Simulation summary

At the r2SCAN level, a free-standing 0.74 nm diameter [001] nanowire of intermetallic Cu3Al (Pmmn, No. 59) (repeat unit Al4Cu12 (16 atoms), axes chosen so that a is shorter than b) shows a proportion of bulk bonds up to 3.08 Å long missing from the unrelaxed as-cut structure of 33 % and a proportion of under-coordinated atoms in the unrelaxed, as-cut geometry of 88 %.

At the transition-state theory on PBEsol with r²SCAN+rVV10's prefactor level, the V adatom on single-layer 1T-HfS2 (remark: the same calculation in r2SCAN+rVV10 missed its lab check on barriers) shows a hopping rate per path in the easiest direction at 25 °C of 4.6e-07 s⁻¹, a hopping rate per path in the easiest direction at 100 °C of 0.0033 s⁻¹, a hopping rate per path in the easiest direction at 250 °C of 80 s⁻¹ and a hopping rate per path in the easiest direction at 400 °C of 22000 s⁻¹.

According to r²SCAN+rVV10, a cluster of 4 Nb atoms on adsorbate-free tetragonal W2N(001) isostructural with β-Mo2N (most stable configuration found, no reaction with the surface) (remark: this method missed its lab check; rests on an intact structure that is metastable against reacting with the surface; the program warned about an electronic state; the slab's magnetism may be an artefact; the surface is metastable, as it has a lower form) has an energy per atom to break the cluster up completely into isolated adatoms on the surface of 0.66 eV, a ΔE for detaching one adatom to infinite separation on the surface of 1.32 eV, a formation energy per atom with respect to bulk metal of 0.47 eV, an Eb = (E_slab + n E_atom − E_cluster/slab)/n of 6.29 eV and a fragmentation energy into adsorbed clusters of 2 and 2 atoms of 1.87 eV.

According to r2SCAN, a Zn atom (bonded to 5 O at 2.02 to 2.27 Å) in amorphous oxide of In and Zn in the atomic ratio 1:5 (quenched structure 5, no defects) (remark: such values missed their lab check; a learned potential made the glass) has a C_Q(⁶⁷Zn) of -14.6 MHz and a quadrupole asymmetry parameter η of 0.66.

At the RPBE level, interstitial C at the metastable form of the coincidence interface of C54 TiSi2(001) with N-terminated TiN(111) (one solute atom per 1.38 nm², matched at 7:19 surface cells, rotated by 4.2°, TiN strained by -3.1% and -3.6%, with a the shortest axis and c the longest) (remark: the same calculation in r2SCAN missed its lab check; an idealized interface, with no sites tried inside the TiN; the clean interface may be only metastable; on the faces it's nearly two separate defects; the fracture surfaces are metastable; the host has moments that may be an artifact; the conductor would break within itself first) shows a free-surface minus interface segregation energy per solute atom (Rice-Wang, negative = embrittling), with the solute on the TiSi2 fracture surface of -1.29 eV.

According to r²SCAN ΔSCF, a vacant O site paired with Y on the Zr site (Va_O–Y_Zr) in zircon (ZrSiO4) (charge -1, atom: Y with 7 O at 2.23 to 2.39 Å, part of the defect) (remark: such values missed their lab check, which had only other elements) has an Y 3d core-level binding energy shift relative to substitutional Y on the Zr site in charge state -1 of 0.11 eV, an initial-state contribution to the Y 3d core-level shift relative to substitutional Y on the Zr site in charge state -1 of 0.35 eV and a final-state contribution to the Y 3d core-level shift relative to Y on the Zr site in charge state -1 of -0.24 eV.

At the LC-ωPBE-D3(BJ)/SMD//B3LYP-D4 level, the aqueous cleavage of the Si-O bond of SiF-O at a bridgehead of the cage Si(OSiH2O)3SiH (a cluster model of SiO2) by HF2⁻ (extra explicit waters: 3, etchant: 1 M, mechanism: associative) (remark: this method missed its lab check) shows a Gibbs free energy of the reactant complex relative to the separated reactants at 25 °C of 29.5 kJ mol⁻¹, a Gibbs free energy of the first transition state (Si-F bond formation) relative to the separated reactants at 25 °C of 51.7 kJ mol⁻¹, a ΔG of the adduct intermediate with respect to the separate reactants at 25 °C of 20.6 kJ mol⁻¹, a free-energy change from the separated reactants to the second transition state (Si–O bond scission accompanied by hydrogen transfer) at 25 °C of 43.7 kJ mol⁻¹ and a G(product complex) − G(separated reactants) at 25 °C of -6.1 kJ mol⁻¹.

According to r²SCAN+rVV10, the band of the Sn-Cl stretch of Cl bonded to Sn (one mode per cell) at the reacting site after the step HfCl4 → HfCl3* + Cl* on clean rutile SnO2(110) (computational cell 1.3 nm² in area) (remark: not checked against measurements; the product may have lower forms; less sure, as it couples to atoms that were held) has an IIR per cell (E ⊥ surface) of 21 km/mol.

At the HISS level, near-interface O vacancy in HfO2/Ge(001) (0.2 Å into the amorphous HfO2 from interface 2, the lower (001) face of Ge against HfO2, at a site bonded to 2 Ge + 1 Hf) (remark: one site in one model; includes a wider rearrangement of the stack; the carrier is trapped on other atoms nearby; a lower structure may be missing; the same calculation in HSE06 missed its lab check) shows an effective correlation energy U (negative for negative-U behavior), charge state +1 of -1.17 eV.

At the r²SCAN+rVV10 level, the band of the rock of CH3 bonded to Mg and Si (mixed with the rock of CH3 bonded to Si; the higher in wavenumber of 2 such; one mode per cell) at the reacting site after the step SiMe3(NMe2) → SiMe3* + NMe2* on bare MgO(100) (1.4 nm² cell) (remark: such values missed their lab check in r2SCAN+rVV10; the product may have lower forms) shows a wave number (harmonic) of 860 cm⁻¹ and a harmonic frequency with H replaced by D of 750 cm⁻¹.

At the r²SCAN with HSE06 band edges level, Ta in an interstitial position (Ta_i) in HZO (P-1, No. 2) (ordered alloy, under the most favorable growth conditions for the defect, Δμ_Ta = 0 eV relative to the elemental phase) (remark: a lower state may be missing; not checked against measurements) shows a ΔEf(q = 0) with the Fermi energy at the VBM of 5.63 eV and a ΔEf(q = -1) with the Fermi energy at the VBM of 10.37 eV.

At the r²SCAN+rVV10 level, the band of the rock of CH3 bonded to C (mixed with the twist of CH2 bonded to C and Ir; the higher in wavenumber of 2 such; one mode per cell) at the reacting site before the step Et* + H* → C2H6 (earlier: C2H6 dissociates at a bond to H) on Ir(111) (clean) (computational cell 1.0 nm² in area) shows a contribution of the assigned motion to the band of 44 %.

According to r²SCAN ΔSCF on r²SCAN+rVV10 geometries, an F atom (bonded to Ta, and to Hf of the surface; F-Ta 2.19 Å, F-surface Hf 2.10 Å) of intact adsorbed TaF5 on hydroxylated monoclinic HfO2 (-111) facet with 2.3 terminal OH and 2.3 μ-OH groups per nm² (adsorbate coverage of 0.76 per nm²) (remark: its lab check passed, but had no case like this; partly dissociated, with a bond stretched by over 18%; a bond of the surface opens) has an EB(F 1s) (adsorbate-free surface E_vac = 0, calibrated to one experimental line) of 690.09 eV.

At the PBEsol level, an isolated V adatom on the 4H SiC(0001) surface in which each top Si atom carries a single H (remark: the same calculation in r2SCAN+rVV10 missed its lab check on metal adatoms) shows an Ead, free-atom reference (negative for exothermic adsorption) of -1.887 eV.

According to r²SCAN+rVV10, a 2-atom Sb cluster on bare C54-TiSi2(001) (lowest form found, including any reaction with the surface) (remark: this method missed its lab check; it reacts with the surface, and a lower structure may well be missing; the thin slab distorts; the surface is metastable, as it has a lower form) has an energy per atom to break the cluster up completely into isolated adatoms on the surface of -0.50 eV and an Eb = (E_slab + n E_atom − E_cluster/slab)/n of 3.68 eV.

At the r2SCAN level, Be hopping between interstitial positions in vanadium aluminum carbide (P6_3/mmc, No. 194) shows a Be magnetic moment at the saddle point of 0 Bohr magnetons, a relaxation volume ΔV_rel at the transition state of 9.1 Å^3, a d_min(Be-Al) at the TS of 2.08 angstrom and a d_min(Be-V) at the TS of 2.38 angstrom.

According to LAK on r²SCAN geometries, an H atom (neighbours Ga at 1.62 Å (which has 3 O), In at 2.19 Å (5 O); nearest O at 2.57 and 2.75 Å) at an O vacancy holding one H (charge +1; as H on metal; the missing O was bonded to 1 In and 2 Ga; nearest metals Ga at 1.9 Å, Ga at 2.1 Å, In at 2.2 Å, Ga at 3.6 Å and Ga at 3.6 Å) in amorphous In-Ga oxide (In:Ga = 1:5) (remark: such values missed their lab check, which had only other elements; a learned potential made the glass) has an electric quadrupole coupling constant C_Q of the ²H nucleus of 0.069 MHz and a quadrupole asymmetry parameter η of 0.24.

According to binary-encounter-Bethe (BEB) theory on G0W0 levels//ωB97X-D3(BJ), gaseous GaBr2I (name: dibromoiodogallium) (remark: this method missed its lab check) has a peak electron-impact total ionization cross section (TICS) of 16.3 Å².

At the HSE06 level, Al on Hf's site near the interface of amorphous HfO2 on amorphous SiO2 (0.2 Å into the amorphous HfO2 from interface 2, at a site bonded to 7 O) (remark: one site in one model) shows a total spin magnetisation in charge state -1 of 0.00 Bohr magnetons, a nearest-neighbor distance of the Al atom, to O, charge state -1 of 1.714 angstrom and a Q(Al) from IAO analysis, charge state -1 of 1.30 e.

According to PBEsol ΔSCF on r²SCAN+rVV10 geometries, a C atom (bonded to H and 2 C, and to Ti of the surface; C-C 1.36 to 1.48 Å, C-surface Ti 2.74 Å; one of 2 alike) of intact adsorbed pyridine on bare TiN (100) substrate (adsorbate coverage of 0.86 per nm²) (remark: not checked against measurements) has a core-level C 1s binding-energy shift (relative to C bonded to H and 2 C in gaseous pyridine, the lower in binding energy of 2 such, after adding the adsorbate-free surface's work function) of -3.44 eV.

At the PBEsol ΔSCF on HSE06 geometries level, an O atom (bonded to 2 Si at 1.65 to 1.66 Å with an angle of 144°; 5.8 Å from the defect's centre; 0.1 Å into the Si0.75Ge0.25 from the Si0.75Ge0.25/SiO2 interface at the channel's upper face) at interstitial H (charge 0; spin moment 1 μB; 1.4 Å into the amorphous SiO2 from the Si0.75Ge0.25/SiO2 interface at the channel's upper face) in a stack of HfO2/SiO2/Si0.75Ge0.25(001) (channel strained to Si) (remark: atoms' shifts narrowly missed their lab check; one small model of the interface; the alloy is an ordered stand-in) shows an initial-state contribution to the O 1s core-level shift relative to the same atom without the defect of -0.01 eV and a final-state contribution to the O 1s core-level shift relative to the same atom without the defect of -0.03 eV.

According to r2SCAN, intermetallic Mo3Al (Pm-3n, No. 223) (Cr3Si-type crystal, [111] tensile test, cell otherwise free to relax) has a Young's modulus E in the linear elastic regime of 289 GPa.

At the transition-state theory with Eckart tunneling on r²SCAN-D4//ωB97X-D3(BJ) level, the gas-phase insertion NbH3Cp2 + SiCl2 → NbH2(SiHCl2)Cp2 (remark: the same calculation in ωB97M-V missed its lab check on rates; overstated, as the saddle lies below the reactants; may be far slower at low pressure) shows a log10(k∞/cm³ molecule⁻¹ s⁻¹) at 100 °C of -9.6, a log10(k∞/cm³ molecule⁻¹ s⁻¹) at 200 °C of -9.8, a log10(k∞/cm³ molecule⁻¹ s⁻¹) at 300 °C of -10.5 and a log10(k∞/cm³ molecule⁻¹ s⁻¹) at 400 °C of -11.1.

At the r²SCAN+rVV10 level, a C atom (in CH3; bonded to 3 H, and to In of the surface) of the adsorbed product of the step InMe3 → InMe2* + Me* on bare InP (110) substrate (adsorbate coverage of 0.68 per nm²) (remark: the product may have lower forms) shows a bond length d(C-H) of 1.09 angstrom, a C–In bond length to the surface of 2.17 angstrom and a height above the topmost non-hydrogen atom of the adsorbate-free surface of 1.7 angstrom.

At the DD-RSH-CAM level, Na on Al's site in InAlP2 (P-4m2) (remark: a charge may not be stable; a further charge may be stable) shows a most positive thermodynamically stable charge state of 4 e.

At the r2SCAN level, polar orthorhombic (Pca21) HfO2 with Si on 3.12% of the cation sites and Sn on 3.12% of the cation sites (0 GPa, one Hf30SiSnO64 quasirandom supercell, spatially uniform +P to −P switching, tetragonal pathway) (remark: not checked against measurements; the tetragonal structure is distorted) shows an energy barrier to polarisation reversal, ΔEb of 42.5 meV per formula unit, a ΔE between final and initial polarization states, E_final − E_initial, with dopants kept on their original sites of 5.5 meV per formula unit and a c-axis spontaneous polarization, half the polarization change on switching of 46.4 μC/cm².

At the r²SCAN+rVV10//rev-vdW-DF2 level, the elementary step SiCl2N(C(CH3)(NCH3))(CH3)* → SiCl2* + Me-amd* on CoSi2(110) with mixed Co/Si termination (Me-amd: N,N'-dimethylacetamidinate) (remark: not checked against measurements) shows a reaction energy at infinite separation of the adsorbed species of 0.13 eV.

According to r²SCAN ΔSCF on r²SCAN+rVV10 geometries, a C atom (in a molecule with no bond to the surface; bonded to 3 H and O; one of 3 alike) of intact adsorbed Si(nPr)(OMe)3 on (101)-oriented α-cristobalite SiO2 with a single-silanol surface concentration of 4.9 × 10¹⁴ cm⁻² (adsorbate coverage of 0.61 per nm²) (remark: its lab check passed, but had no case like this) has an EB(C 1s) (adsorbate-free surface E_vac = 0, calibrated to one experimental line) of 292.46 eV.

At the HSE06 level, C on O's site with added H near the interface of amorphous Al2O3 on amorphous InGaZnO4 (2.8 Å into the amorphous InGaZnO4 from interface 1) (remark: one site in one model; its depth differs with its charge) shows a total spin magnetisation in charge state +4 of 1 Bohr magnetons and a largest atomic Hirshfeld spin population, on Ga, charge state +4 of 0.36 Bohr magnetons.

At the HSE06 level, N on the P site paired with Mg on the Ga site (N_P–Mg_Ga) in zinc-blende gallium(III) phosphide (ground-state configuration in each charge state) (remark: not checked against measurements) shows a lowest principal value of the force dipole tensor at defect charge q = -1, Fermi level at the top of the valence band (positive when it dilates the crystal) of -10.0 eV, a middle eigenvalue of the elastic dipole tensor, charge state -1, EF at the valence band maximum (positive for lattice expansion) of -10.0 eV and a largest eigenvalue of the defect force-dipole tensor at charge -1, with the Fermi level at the valence band edge (positive when the defect expands the lattice) of -7.3 eV.

At the RPBE on r²SCAN geometries level, Ni diffusing by the vacancy mechanism in niobium monocarbide (Fm-3m, No. 225) (occupying the Nb lattice site, associated with a missing Nb atom) (remark: the same calculation in r2SCAN missed its lab check; the ideal crystal is unstable in this method; a lower path may be missing) shows an extrinsic diffusion activation energy (fixed vacancy concentration) of 3.54 eV.

At the HSE06 ΔSCF on r²SCAN+rVV10 geometries level, a C atom (in C8H24N4Ta; bonded to 3 H and N; one of 8 alike) of the adsorbed product of the step O-H* + Ta(NMe2)5 → O-Ta(NMe2)4* + HNMe2 on hydroxylated anatase TiO2(001) surface (4.7 terminal OH/nm²) (adsorbate coverage of 0.78 per nm²) (remark: its lab check passed, but had no case like this; the real surface's full reconstruction is left out; the product may have lower forms) shows an EB(C 1s) (adsorbate-free surface E_vac = 0, calibrated to one experimental line) of 291.28 eV.